formula & symmetry & system & method & remark & result \\
\hline
4H-SiC & P63mc & B on Si's site next to a vacancy of Si, in its lowest form at each charge & r2SCAN & the spin is unsure; not checked against measurements & relaxation volume ΔV$_{rel}$ of the -1 charge state, Fermi energy at the valence band edge -3.1 Å^3; relaxation volume at charge -1, Fermi level at the bottom of the conduction band -3.4 Å^3; strain derivative of the defect formation energy, dE_f/dε, for biaxial tension in the (001) plane, q = -1, E$_{F}$ at the VBM 106 meV/%; strain derivative of the defect formation energy for uniaxial stress along [100] (tensile strain positive), charge state -1, E$_{F}$ at the VBM, minimum over defect orientations 2 meV/%; max. dE_f/dε over orientations (uniaxial stress ∥ [100], tensile ε > 0, q = -1, E$_{F}$ = E$_{VBM}$) 69 meV/% \\
RuAl & Pm-3m & interstitial C next to a vacancy of Ru & r2SCAN & - & relaxation volume in a 216-site supercell 7.8 Å^3; nearest defect atom–Al distance 1.93 Å; distance from the C defect atom to the center of the vacant site 2.25 Å; Bader charge of the C defect atom -1.53 e \\
HfO2 & Pca21 & Mg on Hf's site next to Sc on Hf's site, in its lowest form at each charge & r2SCAN & the pair may not be bound; not checked against measurements & relaxation volume ΔV$_{rel}$ of the -3 charge state, Fermi energy at the valence band edge 4.4 Å^3; relaxation volume at charge -3, Fermi level at the bottom of the conduction band -1.0 Å^3; strain derivative of the defect formation energy, dE_f/dε, for biaxial tension in the (001) plane, q = -3, E$_{F}$ at the VBM -43 meV/%; first derivative of the defect formation energy with respect to tensile strain, [100] uniaxial stress, q = -3, Fermi level pinned at the top of the valence band 39 meV/% \\
zincblende GaAs & - & vanadium on the Ga site, lowest-energy structure taken separately for each charge & HSE06 & - & relaxation volume of the defect with charge 0 2.1 Å^3; slope of the defect formation energy versus biaxial strain in the (001) plane (tensile positive) for charge state 0 -11 meV/%; strain coefficient of the formation energy for uniaxial stress along [110], tension positive, charge state q = 0 -5 meV/% \\